First-principles data

With SCAN, we obtain for rhombohedral Ge$_6$AsNO$_8$F$_6$ [R3, No. 146] (remark: doubtful: it includes the strain energy of another functional's geometry) a mixing energy relative to Ge$_3$NO$_4$F$_3$ and Ge$_3$AsO$_4$F$_3$ in the R3 structure of 7.141 meV/atom.